Relaxed structures from a DFT study of an ordered monolayer of the phosphonic acid C11H23O3P (R-PO(OH)2 → RPO3H* + ½ H2, R = undec-10-enyl) on bare Al(111)

They can include metastable forms, forms that only their symmetry keeps from distorting, and reference structures, such as a clean host or a free molecule. Many lattices were held, and may come from another functional. Learned potentials proposed many of the starting structures, and made any amorphous part.

A slab (12 Al, 11 C, 22 H, 3 O and 1 P atoms), relaxed in rev-vdW-DF2 with the first 6 atoms held:
49
Lattice="-4.2304 -2.4424 0 0 -4.8848 0 0 0 42" pbc="T T F"
Al -2.82 -3.257 1
Al 0 -3.257 1
Al -1.41 -0.814 1
Al -1.41 -4.071 3.303
Al -2.82 -1.628 3.303
Al 0 -1.628 3.303
Al -2.855 -4.858 5.729
Al -1.403 -2.48 5.708
Al -4.19 -2.42 5.707
Al -1.415 -0.817 7.895
Al -0.009 -3.27 8.278
Al -2.802 -3.244 8.263
O -2.822 -3.442 10.174
O -0.067 -3.1 10.272
H -0.738 -4.74 10.805
P -3.905 -4.21 10.934
O -0.944 -0.797 11.077
H -2.539 -5.205 12.589
C -3.393 -4.513 12.634
H -2.31 -2.644 12.742
H -4.223 -5.036 13.144
C -3.025 -3.216 13.363
H -3.924 -2.577 13.455
H -1.508 -4.069 14.65
C -2.427 -3.459 14.748
H -1.42 -1.548 14.869
H -3.126 -4.066 15.356
C -2.101 -2.164 15.489
H -3.027 -6.45 15.6
H -0.553 -2.995 16.753
C -1.473 -2.389 16.864
H -0.452 -0.485 16.98
H -2.158 -2.997 17.486
C -1.139 -1.094 17.599
H -2.061 -5.374 17.706
H -3.816 -4.345 18.873
C -0.522 -1.32 18.978
H -3.768 -6.722 19.144
H -1.198 -1.95 19.586
C -0.231 -4.91 19.733
H -1.167 -4.326 19.828
H -2.921 -3.254 21.03
C -3.882 -2.711 21.134
H -2.925 -5.629 21.473
H -0.328 -0.933 21.7
C -3.655 -6.331 21.902
C -0.059 -3.559 23.03
H -4.1 -5.057 23.545
H -0.794 -4.231 23.485

A slab (12 Al, 11 C, 22 H, 3 O and 1 P atoms), relaxed in rev-vdW-DF2 with the first 6 atoms held:
49
Lattice="-4.2304 -2.4424 0 0 -4.8848 0 0 0 42" pbc="T T F"
Al -2.82 -3.257 1
Al 0 -3.257 1
Al -1.41 -0.814 1
Al -1.41 -4.071 3.303
Al -2.82 -1.628 3.303
Al 0 -1.628 3.303
Al -2.791 -4.861 5.711
Al -1.451 -2.421 5.708
Al -0.006 -0.046 5.733
Al -4.229 -5.696 7.898
Al -1.433 -5.685 8.265
Al -2.808 -3.251 8.289
O -1.255 -5.595 10.175
O -2.931 -3.383 10.282
H -1.18 -3.139 10.816
P -0.053 -1.263 10.943
O -0.262 -2.847 11.092
H -4.107 -6.904 12.594
C -0.051 -0.663 12.641
H -2.212 -5.554 12.734
H -3.415 -3.563 13.154
C -1.361 -0.988 13.365
H -1.46 -2.084 13.473
H -1.393 -4.114 14.628
C -1.464 -5.214 14.741
H -3.624 -5.287 14.839
H -0.597 -0.623 15.362
C -2.758 -5.566 15.471
H -2.821 -1.781 15.591
H -2.832 -3.8 16.722
C -2.894 -4.9 16.839
H -0.824 -2.534 16.928
H -2.032 -5.182 17.474
C -4.191 -5.259 17.561
H -0.021 -3.917 17.674
H -0.057 -1.059 18.823
C -0.096 -2.16 18.934
H -2.258 -2.267 19.068
H -3.453 -4.87 19.558
C -1.375 -2.55 19.673
H -1.418 -3.651 19.775
H -1.473 -5.696 20.953
C -1.474 -1.914 21.067
H -3.663 -6.934 21.366
H -0.574 -2.171 21.652
C -2.701 -2.331 21.817
C -2.698 -3.026 22.957
H -1.761 -3.326 23.436
H -3.624 -3.317 23.458

A slab (12 Al, 11 C, 22 H, 3 O and 1 P atoms), relaxed in rev-vdW-DF2 with the first 6 atoms held:
49
Lattice="-4.2304 -2.4424 0 0 -4.8848 0 0 0 42" pbc="T T F"
Al -2.82 -3.257 1
Al 0 -3.257 1
Al -1.41 -0.814 1
Al -1.41 -4.071 3.303
Al -2.82 -1.628 3.303
Al 0 -1.628 3.303
Al -2.861 -4.865 5.746
Al -1.409 -2.486 5.698
Al -4.194 -2.425 5.71
Al -1.387 -0.834 7.897
Al -4.22 -5.723 8.283
Al -2.799 -3.241 8.261
O -2.963 -3.347 10.173
O -4.05 -5.671 10.278
H -0.904 -4.634 10.81
P -3.09 -4.666 10.939
O -1.617 -5.283 11.085
C -3.606 -4.365 12.638
H -0.402 -1.526 12.594
H -2.51 -2.501 12.723
H -3.645 -5.342 13.153
C -2.661 -3.395 13.356
H -1.665 -3.864 13.46
H -4.156 -2.478 14.627
C -3.17 -2.971 14.734
H -2.013 -6.029 14.823
H -3.349 -3.867 15.359
C -2.208 -2.031 15.457
H -1.228 -2.535 15.572
H -3.678 -5.939 16.712
C -2.708 -1.578 16.828
H -1.507 -4.664 16.951
H -2.922 -2.467 17.452
C -1.729 -5.555 17.57
H -0.765 -1.203 17.69
H -3.167 -4.524 18.818
C -2.241 -5.12 18.941
H -0.895 -3.432 19.205
H -2.537 -6.016 19.519
C -1.229 -4.326 19.764
H -0.328 -4.95 19.917
H -2.562 -3.124 21.002
C -1.792 -3.907 21.13
H -2.323 -4.78 21.555
C -0.752 -3.454 22.107
H -4.14 -6.588 22.251
H -1.614 -1.614 22.719
C -0.787 -2.323 22.817
H -0.002 -2.066 23.532

A slab (28 Al, 22 C, 44 H, 6 O and 2 P atoms), relaxed in rev-vdW-DF2 with the first 14 atoms held:
102
Lattice="-9.8709 -2.4424 0 0 -4.8848 0 0 0 42" pbc="T T F"
Al -7.051 -5.699 1
Al -4.23 -5.699 1
Al -8.461 -3.257 1
Al -5.641 -3.257 1
Al -2.82 -3.257 1
Al 0 -3.257 1
Al -1.41 -0.814 1
Al -8.461 -6.513 3.303
Al -7.051 -4.071 3.303
Al -4.23 -4.071 3.303
Al -1.41 -4.071 3.303
Al -5.641 -1.628 3.303
Al -2.82 -1.628 3.303
Al 0 -1.628 3.303
Al -8.452 -4.872 5.638
Al -5.673 -4.925 5.581
Al -2.776 -4.863 5.597
Al -9.868 -2.485 5.643
Al -4.212 -2.472 5.573
Al -7.102 -2.422 5.649
Al -1.428 -2.421 5.677
Al -4.206 -5.739 7.801
Al -5.674 -3.335 7.821
Al -9.84 -5.749 7.903
Al -2.884 -3.317 8.142
Al -6.953 -5.749 8.338
Al -8.454 -3.334 8.276
Al -1.396 -0.846 8.284
O -3.064 -3.1 10.02
O -8.422 -3.093 10.171
O -6.791 -5.986 10.311
O -1.503 -1.052 10.255
P -2.126 -2.295 10.924
H -6.354 -4.309 10.974
H -1.078 -4.212 11.017
P -7.367 -2.361 11.006
O -6.203 -3.399 11.363
O -0.994 -3.31 11.438
H -3.842 -1.131 12.001
H -8.821 -5.98 12.342
C -3.01 -1.75 12.389
C -8.075 -6.755 12.581
H -9.329 -3.634 12.597
H -4.064 -3.622 12.582
H -2.351 -1.078 12.968
H -7.284 -6.279 13.188
C -3.541 -2.908 13.24
C -8.728 -3.047 13.317
H -7.944 -3.73 13.695
H -2.692 -3.448 13.699
H -5.313 -1.847 13.855
H -0.568 -4.407 14.06
C -4.506 -2.439 14.326
H -5.627 -4.281 14.399
C -9.63 -2.601 14.468
H -0.869 -2.014 14.513
H -3.99 -1.749 15.02
C -5.12 -3.597 15.108
H -9.064 -6.842 15.169
C -0.362 -1.338 15.229
H -4.314 -4.193 15.58
H -9.42 -4.382 15.679
H -6.922 -2.563 15.709
H -2.175 -5.226 15.858
C -6.109 -3.148 16.181
H -7.225 -5.001 16.275
C -1.349 -0.921 16.317
H -2.413 -2.803 16.391
H -5.605 -2.453 16.879
C -6.715 -4.306 16.972
H -0.853 -0.224 17.021
C -1.926 -2.101 17.095
H -5.902 -4.897 17.439
H -8.519 -3.281 17.586
H -1.098 -2.671 17.559
H -3.753 -1.118 17.706
C -7.695 -3.854 18.052
H -8.806 -5.707 18.185
C -2.924 -1.687 18.173
H -3.993 -3.568 18.252
H -7.188 -3.147 18.735
C -8.278 -5.009 18.864
H -2.44 -0.984 18.878
C -3.497 -2.869 18.952
H -7.461 -5.598 19.323
H -2.674 -3.438 19.422
H -0.161 -1.486 19.498
H -5.3 -1.857 19.564
C -9.236 -4.541 19.968
C -4.49 -2.445 20.043
H -5.634 -4.332 20.143
H -0.533 -3.971 20.097
C -9.859 -5.682 20.712
H -8.704 -3.875 20.67
C -5.081 -3.616 20.765
H -3.994 -1.767 20.759
C -9.781 -5.883 22.03
C -4.958 -3.86 22.073
H -5.4 -4.746 22.533
H -0.383 -4.302 22.507
H -9.241 -5.186 22.679
H -4.408 -3.179 22.729

A slab (28 Al, 22 C, 44 H, 6 O and 2 P atoms), relaxed in rev-vdW-DF2 with the first 14 atoms held:
102
Lattice="-9.8709 -2.4424 0 0 -4.8848 0 0 0 42" pbc="T T F"
Al -7.051 -5.699 1
Al -4.23 -5.699 1
Al -8.461 -3.257 1
Al -5.641 -3.257 1
Al -2.82 -3.257 1
Al 0 -3.257 1
Al -1.41 -0.814 1
Al -8.461 -6.513 3.303
Al -7.051 -4.071 3.303
Al -4.23 -4.071 3.303
Al -1.41 -4.071 3.303
Al -5.641 -1.628 3.303
Al -2.82 -1.628 3.303
Al 0 -1.628 3.303
Al -8.494 -4.9 5.555
Al -5.625 -4.856 5.631
Al -0.052 -4.875 5.575
Al -7.005 -2.456 5.587
Al -2.814 -4.867 5.68
Al -4.228 -2.477 5.666
Al -1.458 -2.421 5.696
Al -7.056 -5.693 7.848
Al -8.463 -3.275 7.789
Al -9.855 -5.75 7.965
Al -4.287 -5.709 7.984
Al -1.417 -0.817 8.178
Al -2.949 -3.318 8.362
Al -5.745 -3.247 8.467
O -0.009 -3.264 10.026
O -1.233 -1.045 10.087
O -2.543 -3.225 10.256
O -5.993 -3.091 10.313
H -8.977 -5.995 10.549
P -1.27 -2.469 10.658
O -7.75 -6.215 11.161
P -6.815 -2.511 11.462
H -7.557 -4.614 11.689
O -7.661 -3.699 12.108
H -5.193 -5.909 12.196
H -0.05 -4.396 12.428
C -0.958 -2.423 12.421
H -4.271 -3.509 12.451
H -0.077 -1.763 12.514
C -5.683 -1.875 12.708
H -1.802 -1.893 12.894
C -0.674 -3.775 13.09
H -1.618 -4.327 13.237
C -4.636 -2.848 13.26
H -6.299 -6.336 13.522
H -3.759 -2.257 13.578
H -8.915 -5.4 14.235
H -5.923 -4.342 14.185
H -3.509 -5.111 14.289
C -9.811 -6.024 14.421
H -8.779 -3.037 14.382
C -5.099 -3.665 14.468
C -3.932 -4.445 15.066
H -0.574 -2.996 15.117
C -9.375 -2.438 15.095
H -5.518 -2.984 15.234
H -3.121 -3.73 15.314
H -0.394 -0.605 15.344
H -7.649 -6.493 16.098
H -5.01 -6.037 16.074
H -2.516 -1.649 16.058
C -4.248 -5.27 16.31
H -7.56 -4.116 16.413
C -8.554 -2.192 16.362
C -2.988 -1.051 16.863
H -9.129 -6.432 17.054
H -2.251 -5.148 17.116
H -4.7 -4.623 17.085
C -8.138 -3.466 17.096
H -9.044 -4.042 17.369
H -1.4 -3.095 17.771
H -3.902 -2.764 17.821
H -6.38 -2.666 18.078
C -3.204 -1.944 18.081
C -7.319 -3.185 18.357
H -6.399 -5.14 18.565
C -1.891 -2.535 18.592
H -1.197 -1.718 18.862
H -3.698 -1.373 18.891
H -7.871 -2.471 18.997
C -6.99 -4.432 19.175
H -7.928 -4.958 19.435
H -0.24 -4.66 19.463
H -2.783 -4.258 19.527
C -2.063 -3.462 19.802
C -0.773 -4.087 20.235
H -5.29 -3.563 20.23
C -6.224 -4.104 20.465
H -2.515 -2.903 20.642
H -6.844 -3.403 21.059
C -5.928 -5.314 21.297
H -3.824 -5.107 21.507
C -0.229 -3.987 21.451
H -6.801 -5.927 21.56
H -9.153 -6.916 21.695
C -4.722 -5.69 21.731
H -0.716 -3.422 22.251
H -4.588 -1.703 22.34

A slab (28 Al, 22 C, 44 H, 6 O and 2 P atoms), relaxed in rev-vdW-DF2 with the first 14 atoms held:
102
Lattice="-9.8709 -2.4424 0 0 -4.8848 0 0 0 42" pbc="T T F"
Al -7.051 -5.699 1
Al -4.23 -5.699 1
Al -8.461 -3.257 1
Al -5.641 -3.257 1
Al -2.82 -3.257 1
Al 0 -3.257 1
Al -1.41 -0.814 1
Al -8.461 -6.513 3.303
Al -7.051 -4.071 3.303
Al -4.23 -4.071 3.303
Al -1.41 -4.071 3.303
Al -5.641 -1.628 3.303
Al -2.82 -1.628 3.303
Al 0 -1.628 3.303
Al -9.842 -7.303 5.594
Al -5.621 -4.863 5.629
Al -2.861 -4.93 5.598
Al -7.051 -2.482 5.61
Al -1.401 -2.475 5.579
Al -8.478 -4.867 5.666
Al -4.285 -2.425 5.673
Al -1.409 -0.866 7.823
Al -6.944 -5.769 7.872
Al -2.872 -3.362 7.861
Al -8.42 -3.279 8.125
Al -0.076 -3.321 8.139
Al -4.135 -5.788 8.454
Al -5.61 -3.359 8.46
O -0.14 -3.074 10.045
O -8.454 -3.46 10.082
O -5.553 -3.147 10.404
O -3.952 -1.138 10.445
H -7.852 -6.703 10.658
P -8.892 -4.768 10.774
O -7.65 -5.759 10.927
H -3.36 -4.404 10.947
P -4.384 -2.462 11.122
O -3.134 -3.457 11.184
H -0.507 -4.928 11.917
H -1.568 -1.395 12.315
C -9.333 -4.326 12.452
C -0.626 -0.898 12.608
H -5.829 -5.212 12.706
H -8.407 -3.89 12.874
C -4.693 -2.168 12.884
H -9.522 -5.26 13.011
H -6.808 -1.745 13.045
C -5.85 -6.144 13.301
H -4.792 -3.171 13.34
H -3.732 -1.763 13.256
H -1.782 -3.46 13.698
C -0.685 -0.414 14.059
H -2.794 -4.814 14.19
H -9.588 -2.375 14.31
C -1.818 -4.327 14.384
H -6.97 -3.991 14.595
H -0.755 -1.29 14.734
C -5.825 -5.814 14.797
H -7.943 -5.411 15
H -4.865 -5.326 15.052
C -6.981 -4.907 15.221
H -5.852 -1.866 15.388
H -2.887 -2.03 15.582
C -1.753 -3.858 15.838
H -0.778 -3.359 16.014
H -3.856 -3.418 16.086
C -2.882 -2.915 16.248
H -8.118 -2.687 16.43
H -1.756 -4.741 16.507
C -6.954 -4.497 16.694
H -9.075 -4.106 16.87
H -5.999 -3.981 16.914
C -8.12 -3.584 17.081
H -6.962 -5.399 17.336
H -3.947 -5.531 17.477
C -2.779 -2.457 17.702
H -1.812 -1.934 17.85
H -4.889 -2.05 17.986
C -3.919 -1.537 18.135
H -9.303 -6.247 18.291
H -2.742 -3.341 18.368
C -8.097 -3.148 18.547
H -0.359 -0.364 18.717
H -7.156 -2.602 18.76
C -9.286 -7.152 18.931
H -8.079 -4.045 19.195
H -5.022 -4.14 19.38
C -3.8 -1.085 19.598
H -2.823 -5.463 19.731
C -4.891 -5.029 20.013
H -0.666 -2.482 20.238
H -3.792 -1.967 20.264
C -9.27 -6.733 20.409
H -8.328 -6.183 20.603
C -0.574 -3.435 20.778
C -5.694 -5.192 21.069
H -9.25 -2.748 21.051
H -6.464 -4.46 21.322
H -5.599 -6.062 21.727
C -1.504 -3.761 21.68
H -2.352 -3.109 21.899
H -1.45 -4.703 22.235

A slab (16 Al, 11 C, 22 H, 3 O and 1 P atoms), relaxed in rev-vdW-DF2 with the first 8 atoms held:
53
Lattice="-5.6405 0 0 0 -4.8848 0 0 0 42" pbc="T T F"
Al -2.82 -3.257 1
Al 0 -3.257 1
Al -4.23 -0.814 1
Al -1.41 -0.814 1
Al -4.23 -4.071 3.303
Al -1.41 -4.071 3.303
Al -2.82 -1.628 3.303
Al 0 -1.628 3.303
Al -4.214 -2.457 5.639
Al -0.016 -0.008 5.642
Al -2.779 -4.844 5.66
Al -1.447 -2.396 5.708
Al -0.028 -3.285 7.901
Al -4.194 -0.822 7.857
Al -2.87 -3.273 8.266
Al -1.349 -0.809 8.26
O -2.945 -3.087 10.236
O -1.351 -1.056 10.159
H -3.494 -4.77 10.888
P -2.434 -1.806 10.941
O -3.657 -0.813 11.218
H -0.825 -4.083 11.931
H -5.402 -2.706 12.239
C -0.659 -3.23 12.615
C -1.857 -2.271 12.575
H -2.733 -2.726 13.076
H -1.638 -1.337 13.122
H -5.011 -0.659 13.518
H -3.965 -4.192 13.923
C -0.439 -3.732 14.046
C -4.907 -4.695 14.219
H -1.367 -4.232 14.392
H -0.306 -2.865 14.723
H -3.712 -2.149 15.177
H -2.663 -0.779 15.548
C -4.775 -0.326 15.653
C -3.601 -1.282 15.856
H -0.075 -0.838 15.94
H -4.68 -4.354 16.349
H -2.373 -3.59 16.779
H -1.33 -2.218 17.158
C -3.452 -1.785 17.293
C -2.262 -2.73 17.468
H -4.379 -2.305 17.606
H -3.345 -0.921 17.977
H -0.995 -0.179 18.298
C -2.103 -3.252 18.902
C -0.996 -4.253 19.04
H -3.06 -3.725 19.198
H -1.942 -2.41 19.6
C -0.039 -4.238 19.971
H -4.917 -0.135 20.017
H -5.631 -3.452 20.731

A slab (16 Al, 11 C, 22 H, 3 O and 1 P atoms), relaxed in rev-vdW-DF2 with the first 8 atoms held:
53
Lattice="2.8203 4.8848 0 -2.8203 4.8848 0 0 0 42" pbc="T T F"
Al 0 1.628 1
Al -1.41 4.071 1
Al 1.41 4.071 1
Al 0 6.513 1
Al 0 3.257 3.303
Al -1.41 5.699 3.303
Al 1.41 5.699 3.303
Al 0 8.141 3.303
Al 1.401 2.446 5.649
Al -0.006 4.878 5.645
Al -1.389 2.458 5.682
Al -2.786 4.905 5.718
Al 1.362 4.046 7.938
Al -0.039 6.498 7.906
Al -0.052 1.635 8.339
Al -1.426 4.038 8.395
O 0.002 1.504 10.224
O -1.495 4.196 10.289
H -0.061 6.648 10.794
P -1.899 5.473 11.046
O -0.602 6.282 11.541
H 2.152 4.29 12.258
H -1.112 1.933 12.59
C -2.721 5.024 12.572
H -2 4.48 13.208
C -0.562 1.308 13.315
H 0.213 1.953 13.768
H 0.618 4.936 13.925
H -0.146 7.286 14.206
C 1.289 5.689 14.387
C 0.43 6.788 15.01
H 1.851 5.156 15.178
H 1.08 7.567 15.457
H -1.158 5.455 15.627
H 0.786 2.924 15.867
C -0.534 6.257 16.072
C 1.375 2.444 16.673
H 0.044 5.772 16.883
H -0.824 8.132 17.117
H -0.212 1.108 17.313
H -1.136 3.405 17.63
C 0.429 1.901 17.745
C -0.444 2.982 18.383
H -1.795 6.287 18.534
H 0.203 3.819 18.71
H 0.866 6.569 19.278
C -1.247 2.475 19.589
H -0.539 1.996 20.295
C -1.98 3.568 20.306
H -1.083 7.57 20.393
H -1.375 4.444 20.582
C -0.453 8.43 20.637
H 1.893 4.368 21.176

A slab (16 Al, 11 C, 22 H, 3 O and 1 P atoms), relaxed in rev-vdW-DF2 with the first 8 atoms held:
53
Lattice="-5.6405 0 0 0 -4.8848 0 0 0 42" pbc="T T F"
Al -2.82 -3.257 1
Al 0 -3.257 1
Al -4.23 -0.814 1
Al -1.41 -0.814 1
Al -4.23 -4.071 3.303
Al -1.41 -4.071 3.303
Al -2.82 -1.628 3.303
Al 0 -1.628 3.303
Al -1.427 -2.456 5.638
Al -5.627 -0.011 5.642
Al -2.858 -4.844 5.665
Al -4.195 -2.4 5.694
Al -5.61 -3.283 7.89
Al -1.445 -0.82 7.868
Al -4.27 -0.807 8.193
Al -2.751 -3.265 8.319
O -4.345 -1.038 10.072
O -2.741 -3.059 10.298
P -3.379 -1.818 10.971
H -2.349 -4.776 11.055
O -2.248 -0.797 11.463
H -4.984 -3.114 12.075
C -4.263 -2.357 12.439
H -5.536 -0.619 12.375
H -3.557 -2.876 13.113
C -4.992 -1.203 13.137
H -4.252 -0.526 13.602
H -1.051 -2.4 13.719
H -1.667 -4.873 13.956
C -0.356 -1.677 14.188
C -1.156 -0.519 14.783
H -5.473 -2.23 14.994
H -0.462 -4.671 15.236
H -2.865 -1.705 15.383
H -3.545 -4.171 15.507
C -2.191 -0.945 15.824
C -3.02 -4.66 16.353
H -1.683 -1.446 16.672
H -2.344 -3.89 16.772
H -4.722 -0.946 17.019
H -5.488 -3.465 17.157
C -4.037 -0.176 17.421
C -4.844 -3.878 17.957
H -4.149 -3.067 18.236
H -3.499 -0.659 18.261
H -0.844 -0.09 18.896
C -0.068 -4.238 19.174
C -0.694 -3.042 19.823
H -5.054 -4.739 19.917
H -2.702 -3.712 19.927
C -1.986 -2.912 20.134
H -0.005 -2.221 20.06
H -2.371 -2.015 20.625
